DFT results

We ran r2SCAN+rVV10 and r2SCAN on LuOI (space group P4/nmm) and found that its Fröhlich α (electrons) is 5.69, its αh is 3.25, its polaron binding energy for holes is 90 meV and its mean LO phonon frequency ωLO is 26 meV. We ran r2SCAN meta-GGA on K3ScSi2O7 (space group P6_3/mmc, No. 194) and found that its Fröhlich α (electrons) is 3.02, its electron polaron stabilization energy is 200 meV, its electron polaron effective mass is 1.2 mₑ, its αh is 5.84 and its mean LO phonon frequency ωLO is 64 meV. When RbAu(IO3)4 (space group C2) is calculated with r2SCAN meta-GGA, the Fröhlich α (electrons) is 7.84, the αh is 7.06 and the mean LO phonon frequency ωLO is 38 meV. When BiMg2ScO6 (space group R3, No. 146) is calculated with r2SCAN meta-GGA, the Fröhlich α (electrons) is 1.65, the electron polaron stabilization energy is 127 meV, the electron polaron effective mass is 0.84 mₑ, the αh is 4.39, the polaron binding energy for holes is 353 meV and the mean LO phonon frequency ωLO is 75 meV. When KErS2 (space group R-3m) is calculated with r2SCAN+rVV10 and r2SCAN, the Fröhlich α (electrons) is 1.90, the electron polaron stabilization energy is 71 meV, the electron polaron effective mass is 0.80 mₑ, the αh is 2.20, the polaron binding energy for holes is 82 meV and the hole polaron effective mass is 1.3 mₑ. When Li2Ta4O11 (space group R-3c, No. 167) is calculated with r2SCAN meta-GGA, the Fröhlich α (electrons) is 3.24, the electron polaron stabilization energy is 264 meV, the electron polaron effective mass is 3.1 mₑ and the mean LO phonon frequency ωLO is 78 meV. We ran r2SCAN meta-GGA on monoclinic rubidium molybdate and found that its Fröhlich α (electrons) is 8.85, its αh is 11.2 and its mean LO phonon frequency ωLO is 27 meV. When BeAl2SiN4 (space group I-42m) is calculated with r2SCAN meta-GGA, the Fröhlich α (electrons) is 0.796, the electron polaron stabilization energy is 93 meV, the electron polaron effective mass is 0.44 mₑ, the αh is 2.01, the polaron binding energy for holes is 238 meV and the hole polaron effective mass is 2.3 mₑ.